DFT results

Compound; Space group; System; Functional; Remark; Result
CaCl2; Fm-3m, no. 225; neutral missing Ca atom (VCa), 24 atoms/cell; DFT (r2SCAN); doubtful: the moment doesn't fit the electron count, so bands are partly filled on this k-mesh; "total magnetization of the cell 1.335 Bohr magnetons; largest on-site spin moment 0.093 Bohr magnetons"
Li2NbO6Ta; R3, no. 146; W atom occupying a Ta lattice site (WTa), sublattice concentration 1/4; DFT (PBE); doubtful; "total magnetization of the cell 0.333 Bohr magnetons; largest on-site spin moment 0.149 Bohr magnetons"
YTiSi; P4/nmm; neutral H interstitial, 24-atom cell; DFT (r2SCAN); doubtful; total magnetization of the cell 4.594 Bohr magnetons
MgO4Zn3; P3m1, no. 156; N atom occupying an O lattice site (NO) (site 1 of 4), sublattice concentration 1/16; DFT (PBE); doubtful: the moment doesn't fit the electron count, so bands are partly filled on this k-mesh; "total magnetization of the cell 0.750 Bohr magnetons; largest on-site spin moment 0.289 Bohr magnetons"
InN4Sc2Y; I-4m2, no. 119; neutral missing In atom (VIn), 32 atoms/cell; DFT (PBE); doubtful; "total magnetization of the cell 0.340 Bohr magnetons; largest on-site spin moment 0.086 Bohr magnetons"
BiClTe; P63mc, no. 186; neutral native Bi interstitial (Bi_i), biaxially strained by -1% in the (0001) plane (ordered-cell indices), supercell of 24 atoms; PBEsol+D3; doubtful: the moment doesn't fit the electron count, so bands are partly filled on this k-mesh; "total magnetization of the cell 0.808 Bohr magnetons; largest on-site spin moment 0.355 Bohr magnetons"
GaInN2; P3m1, no. 156; neutral missing In atom (VIn) (site 2 of 3), 36 atoms/cell; PBE0; -; "total magnetization of the cell 3 Bohr magnetons; largest on-site spin moment 0.553 Bohr magnetons"
GeN4Si2; P1, no. 1; Ga atom occupying a Ge lattice site (GaGe) (site 2 of 4), sublattice concentration 1/4; DFT (PBE); doubtful: the moment doesn't fit the electron count, so bands are partly filled on this k-mesh; "total magnetization of the cell 0.500 Bohr magnetons; largest on-site spin moment 0.105 Bohr magnetons"